| crystal | symmetry | case | theory | remark | result |
|---|---|---|---|---|---|
| diffusion of the O self-interstitial along the (101) twin boundary in monoclinic HfO2 | - | charge -2 | r2SCAN | this method missed its lab check; no finite-size charge correction | Em along [010] 0.72 eV; Em along [1̄01] 0.57 eV; migration barrier along the easiest direction, referenced to bulk 0.34 eV |
| β-Si₃N₄(0001) terminated with 6.0 NH₂ and 6.0 NH groups per nm² | - | reaction N-H* + N-SiH2Cl* → (N)2SiH2* + HCl (later ligand exchange; following N-H* + SiH2Cl2 → N-SiH2Cl* + HCl; the grafted Si is bonded to one NH of the surface), 1.50 nm² cell | r2SCAN+rVV10 | this method missed its lab check on barriers; may be largely strain; other bonds change too; the path ends above the lowest product, and the step's own rise may be far lower | energetic span of the reaction path, desorption included (largest rise from any state to a later one) 1.93 eV |
| ordered ZnSe₀.₂₅S₀.₇₅ | P4̄3m | gold incorporated on the zinc sublattice (Au(Zn)), an ordered alloy | r2SCAN with HSE06 band edges + a polaron self-interaction correction | such peaks were too low in GaN; this method missed its lab check on levels | luminescence band maximum for radiative capture of an electron by the defect with charge 0 1.59 eV |
| one H atom on free-standing single-layer 1H-WS₂ with an opposite-face S divacancy of minimal separation | - | - | rev-vdW-DF2 on r2SCAN+rVV10 geometries | barely checked against measurements | adsorption energy at the most favorable site (isolated-atom reference, positive if exothermic) 2.51 eV; E(adsorbed) − E(sheet) − ½E(H₂), deepest site -0.09 eV; energy of the deepest site relative to adsorption on the pristine sheet -1.97 eV |
| α-quartz SiO₂ | - | carbon incorporated on the silicon sublattice neighboring fluorine incorporated on the oxygen sublattice (C(Si)–F(O)), net spin 0 μB at charge +1 and 1 μB at charge 0, in a metastable form at charge +1 | DD-r2SCAN | it has rearranged away from the named sites; other motions may carry the capture; such barriers missed their lab check, and real ones can be far lower | electron capture barrier from Marcus theory (initial charge state +1) 0.25 eV |
| ordered Ga₀.₇₅Al₀.₂₅P | P4̄3m | interstitial tantalum atom (Taᵢ), an ordered alloy | r2SCAN with HSE06 band edges | a lower state may be missing; spin-orbit coupling matters here, and is left out; less sure for a partly filled d or f shell | trap level Et − Ev (2+/1+) 0.99 eV; trap depth Ec − Et (2+/1+) 1.29 eV; trap level Et − Ev (1+/0) 1.46 eV; trap depth Ec − Et (1+/0) 0.83 eV; trap level Et − Ev (0/1-) 1.99 eV; trap depth Ec − Et (0/1-) 0.30 eV |
| a shorted capacitor of tetragonal (P4mm) PbTiO3 (001) between VN(001) electrodes | - | 16 cation planes thick, ending in TiO2 below and PbO above, rock-salt VN strained to fit the film, abrupt single-domain model, polarized away from the top interface, planes counted from the interface that the polarization points away from | r2SCAN+rVV10 | not checked against measurements; the electrode is strained by up to 5.3% | local cation–anion polar displacement normal to the interface at cation plane 7 0.48 Å; local cation–anion polar displacement normal to the interface at cation plane 8 0.34 Å; local cation–anion polar displacement normal to the interface at cation plane 9 0.45 Å; local cation–anion polar displacement normal to the interface at cation plane 10 0.32 Å; local cation–anion polar displacement normal to the interface at cation plane 11 0.41 Å; local cation–anion polar displacement normal to the interface at cation plane 12 0.29 Å |
| Rh diffusion along the symmetric tilt grain boundary of hcp Ru with boundary plane (101̄1) and tilt axis [12̄10] | - | - | r2SCAN | this method missed its lab check | Em(Rh_Ru–V_Ru) along [12̄10] 1.95 eV; Em(Rh_Ru–V_Ru) along [101̄2̄] 2.52 eV |
| insertion RuCl₄(g) + SiF₂(g) → Ru(SiClF₂)Cl₃(g) | - | - | ωB97X-D3(BJ) | - | Ru Hirshfeld charge (product) 0.37 e; Si Hirshfeld charge (product) 0.34 e |
| Si at the Σ9 (114)[11̄0] symmetric tilt grain boundary in fcc Cu | - | substituting for Cu, 3.69 solute atoms per nm² | r2SCAN + Landauer transport | this method missed its lab check on pure metals' clean boundaries; a lower structure may exist; may not be converged | additional specific resistance due to the solute 0.17 fΩ m²; resistance–area product (RA) 0.288 fΩ m²; mean probability of electron backscattering at the interface 24.6 %; ballistic Landauer conductance per unit area 0.8542 ×10¹⁵ S/m² |
| InAlP2 (P-4m2) with Zn on 6.25% of the Al sites (6.8×10²⁰ cm⁻³) | - | ordered alloy, periodic array of neutral dopants, at the undoped r2SCAN lattice, no spin-orbit coupling | TASK on r2SCAN geometries | the same calculation in HSE06 missed its lab check | rigid-band optical effective mass of the undoped host along the c axis at the same hole density 0.723 mₑ; optical effective mass perpendicular to the c axis of the undoped host in the rigid-band approximation at the same hole concentration 0.613 mₑ |
| parallel bilayer of Bi2SeTe2 sliding from AbCaB CaBcA to AbCaB AbCaB stacking | - | sites lettered from the bottom, anions in capitals | r2SCAN+rVV10 | - | a (constrained to the monolayer lattice constant aML) 4.285 Å |
| amorphous multicomponent oxide with In, Ga and Zn cations in a mole ratio of 4:1:1 | - | H on metal at an O vacancy holding one H (charge -1; with two electrons trapped on metals) | HSE06 on r2SCAN geometries | such values missed their lab check, which had only other elements; a learned potential made the glass; most sites may ionize in a larger cell; some sites aren't minima in HSE06; some sites include a lasting rearrangement of the glass; most sites are probably less stable than at charge +1 | average absolute value of C_Q(²H) across 23 sites 0.061 MHz; minimum magnitude of the ²H quadrupolar coupling constant C_Q over 23 sites 0.029 MHz; maximum magnitude of the ²H quadrupolar coupling constant C_Q over 23 sites 0.096 MHz; 1σ spread in the magnitude of C_Q(²H) across 23 sites 0.017 MHz; size of the quadrupole coupling C_Q of ²H, mean over the 3 sites where it's bonded to 1 In 0.062 MHz; size of the quadrupole coupling C_Q of ²H, mean over the 6 sites where it's bonded to 2 In 0.062 MHz |
| h-BN | - | nitrogen antisite on the boron site neighboring an interstitial hydrogen atom (N(B)–Hᵢ), at the measured lattice, charge -2, spin 1/2, about C1 symmetry, nucleus: B with 4 N at 1.53 to 1.56 Å, 1.56 Å from the atom with the most spin | DD-PBE0 on HSE06 geometries | - | ¹¹B isotropic HFCC -12.8 MHz; axial part b of the boron-11 hyperfine tensor (where A∥ = a + 2b) 1.99 MHz; ¹¹B nuclear quadrupole coupling eQV_zz/h 0.74 MHz; Voronoi atomic spin population ρ 0.000 electrons |
| zinc-blende Si₀.₅Ge₀.₅ | - | iridium incorporated on the silicon sublattice (Ir(Si)), an ordered alloy, net spin 1 μB at charge 0 and 0 μB at charge -1 | HSE06 | the same atoms are lower as another defect; the spin is unsure | trap level Et − Ev (0/1-) 0.83 eV; trap depth Ec − Et (0/1-) 0.26 eV |
| uncoated GaN(101̄0) substrate | - | ordered monolayer of the amine C10H6F17N (R-NH2 → RNH2*, R = 1H,1H,2H,2H-perfluorodecyl), 2.03 molecules per nm², 1 per cell | rev-vdW-DF2 | protons moved, so the layer isn't quite the equation's product | number of gauche dihedrals in the tail chains 0 per cell; average number of molecule–surface bonds 1 per molecule; N(molecule)–Ga(surface) bond length 1.90 Å |